First-principles data

Q: What does HISS give for the (100) surface of Cs2PdI2Cl4 (I4/mmm) (12.1 Å film)?
A: The calculated direct gap E_g,dir is 2.410 eV.

Task: estimate the r²SCAN+rVV10 result for rhombohedral Fe₃Te₈ (R3̄).
Answer: N(E) within ~0.4 eV of E_F 0.425 states/eV per atom, degree of spin polarisation around E_F -3.28 % and maximum local spin moment 1.821 μ_B

Task: estimate the r²SCAN result for a neutral Sb vacancy in TaPd9Sb2 (P4/mmm) (24-atom cell, from the pure elements).
Answer: E_form 1.51 eV

Q: What does WC give for KZnScCl6 (C2)?
A: The calculated band gap is 3.67 eV.

Q: What does r²SCAN give for the (11-20) surface of SmTlS2 (R-3m) (4.1 Å film)?
A: The maximum local spin moment is 5.042 μ_B.

Task: estimate the r²SCAN result for substitutional Ga on the Sn site (GaSn) (site 1 of 2) in tetragonal Sn₂ZnMgAs₄ (I4̄) (site fraction 1/10).
Answer: unit-cell edge length a 5.946 Å, lattice parameter c 11.83 Å, avg. dopant–NN distance (4 neighbors) 2.464 Å and volumetric strain based on volume per atom -1.215 %

Task: estimate the SevenNet-l3i5 (machine-learned potential) result for NbWMo2C2 (P21).
Answer: bulk elastic modulus 246 GPa

In experiments on undoped KTaO3 (cubic perovskite, Pm-3m), the band gap is 3.57 eV (electroreflectance).
Q: What does HSE06 give for a neutral O vacancy (site 3 of 3) in KTaO3 (Cmmm) (30-atom cell) (remark: doubtful: the moment doesn't fit the electron count, so bands are partly filled on this k-mesh)?
A: The calculated largest gap near E_F is 3.062 eV, the calculated E_LUMO − E_HOMO is 0.000 eV, the net magnetic moment of the simulation cell (spin only) is 1.5 μ_B and the maximum local spin moment is 0.188 μ_B.

Task: estimate the HSE06 result for the neutral N vacancy (Vac_N) in tetragonal VZn₂AcN₄ (I4̄2m) (calculated in a cell of 32 atoms).
Answer: calculated E_LUMO − E_HOMO 0.981 eV, net magnetic moment of the simulation cell (spin only) 1 μ_B and maximum local spin moment 0.783 μ_B

Q: What does r²SCAN+D3(BJ)-ATM+SOC give for substitutional Te on the S site (TeS) (site 1 of 2) in monoclinic CdCu₂SiS₃Se (Cm) (site fraction 1/12)?
A: The energy of substitution is 1.36 eV.

Task: estimate the r²SCAN result for substitutional vanadium on the Mo site (next to 6 Se) in trigonal Mo₃NbSe₄Te₄ (P3m1) (site fraction 1/9) (remark: doubtful: it includes the strain energy of another functional's geometry).
Answer: energy of substitution -0.08 eV

Task: estimate the HISS result for a (1 0 0)-oriented orthorhombic SrBaGe₃ surface (Cmcm) (9.7 Å thick film) (remark: doubtful: it includes the strain energy of another functional's geometry).
Answer: surface energy per unit area 0.76 J m-2